Simulation summary

r²SCAN+rVV10 gives IrPbBr6 in C2/m, #12 an interband ε_2 at 0.5 eV of 6.8, an interband ε_2 at 0.75 eV of 0.25, an interband ε_2 at 1 eV of 1.2, an interband ε_2 at 1.25 eV of 1.5, an interband ε_2 at 1.5 eV of 1.1 and an interband ε_2 at 2 eV of 0.71.
r²SCAN predicts that In3Sc2 in Fdd2, #43 has an interband ε_2 at 3 eV of 13 and an interband ε_2 at 5 eV of 10.
r²SCAN gives Zn2Mg9Y in I41/amd, #141 an interband ε_2 at 3 eV of 8.7 and an interband ε_2 at 5 eV of 1.6.
r²SCAN predicts that LaAu4Zn9 in I4/mcm has an interband ε_2 at 3 eV of 15 and an interband ε_2 at 5 eV of 5.0.
r²SCAN gives Sn5RhLa in P4/mmm, #123 an interband ε_2 at 0.5 eV of 54, an interband ε_2 at 0.75 eV of 55, an interband ε_2 at 1 eV of 53, an interband ε_2 at 1.25 eV of 44, an interband ε_2 at 1.5 eV of 38 and an interband ε_2 at 2 eV of 30.
r²SCAN predicts that ReSc2Si2 in P4/mbm, #127 has an interband ε_2 at 0.5 eV of 26, an interband ε_2 at 0.75 eV of 21, an interband ε_2 at 1 eV of 30, an interband ε_2 at 1.25 eV of 27, an interband ε_2 at 1.5 eV of 24 and an interband ε_2 at 2 eV of 16.
r²SCAN predicts that Zn2Au4Ca2Ba3 in P-3m1, #164 has an interband ε_2 at 0.5 eV of 56, an interband ε_2 at 0.75 eV of 45, an interband ε_2 at 1 eV of 37, an interband ε_2 at 1.25 eV of 31, an interband ε_2 at 1.5 eV of 23 and an interband ε_2 at 2 eV of 11.
r²SCAN predicts that Ir7Mg4Ge6 in Im-3m, #229 has an interband ε_2 at 3 eV of 17 and an interband ε_2 at 5 eV of 8.1.
r²SCAN predicts that HfY2K3S6 in C2/m, #12 has an interband ε_2 at 0.5 eV of 1.3, an interband ε_2 at 0.75 eV of 0.23, an interband ε_2 at 1 eV of 0.03, an interband ε_2 at 1.25 eV of 0.06, an interband ε_2 at 1.5 eV of 0.17 and an interband ε_2 at 2 eV of 0.19.
r²SCAN gives Pt12CuIn3 in P4/mmm an interband ε_2 at 0.5 eV of 102, an interband ε_2 at 0.75 eV of 53, an interband ε_2 at 1 eV of 39, an interband ε_2 at 1.25 eV of 32, an interband ε_2 at 1.5 eV of 30 and an interband ε_2 at 2 eV of 30.
r²SCAN predicts that GaCdLi3 in P21/m, #11 has an interband ε_2 at 3 eV of 12 and an interband ε_2 at 5 eV of 3.4.
r²SCAN gives AlCr2S4 in Fd-3m an interband ε_2 at 0.5 eV of 23, an interband ε_2 at 0.75 eV of 10, an interband ε_2 at 1 eV of 1.3, an interband ε_2 at 1.25 eV of 0.19, an interband ε_2 at 1.5 eV of 0.07 and an interband ε_2 at 2 eV of 1.6.